DFT results

- TlCaScF6 [F-43m]: r2SCAN0 volume per atom 17 Å³/atom
- Rb3Co2O5 [Cm]: r2SCAN+U crystallographic density D$_{x}$ 4.08 g/cc, E$_{hull}$ (compound itself excluded from the hull) 23 meV/atom